First-principles data

r²SCAN+rVV10 predicts that a gain peak (mostly the O-H stretch of weakly hydrogen-bonded OH bonded to Si) in the infrared difference spectrum (after less before, reacting groups only, field normal to the surface, 20 cm-1 line width) of the step Mo(CO)6 → Mo(CO)5* + CO on α-cristobalite SiO2(101) with a single-silanol density of 4.9 nm⁻² (computational cell 1.6 nm² in area) (remark: not checked against measurements; the product may have lower forms) has an increase in IIR per cell, reported as one line of the same peak amplitude of 36 km/mol. r²SCAN+rVV10 predicts that a gain peak (mostly the O-H stretch of OH bonded to Ge) in the infrared difference spectrum (after less before, reacting groups only, field normal to the surface, 20 cm-1 line width) of the step H2O(g) → OH* + H* (at the two atoms of one dimer (bare Ge and bare Ge)) on otherwise H-covered Si(001)-2×1 (2.4 nm² cell) (remark: not checked against measurements; this method's intensities are noisy on Si and Ge, and weak ones by twofold or more; the product may have lower forms) has an increase in IIR per cell, reported as one line of the same peak amplitude of 14 km/mol. r²SCAN+rVV10 gives a gain peak (mostly the symmetric C-H stretch of CH3 bonded to Si) in the infrared difference spectrum (after less before, reacting groups only, field normal to the surface, 20 cm-1 line width) of the step N-H* + SiMe3(NMe2) → N-SiMe2(NMe2)* + CH4 on β-Si3N4(0001) surface terminated with 6.0 NH2 and 6.0 NH per nm² (computational cell 1.5 nm² in area) (remark: not checked against measurements; the product may have lower forms) an increase in IIR per cell, reported as one line of the same peak amplitude of 8.0 km/mol.